Simulation summary

At the LDA level, Pb₄H₆Cl₁₀Si₄ (space group P-1, #2) (remark: doubtful) shows a hole conductivity effective mass (directional harmonic mean) of 1.795 m₀. At the HSE06 level, Fe₂Se₃O₁₂ (space group P2₁/c, #14) (remark: not the ground state) shows a maximum local spin moment of 4.222 Bohr magnetons.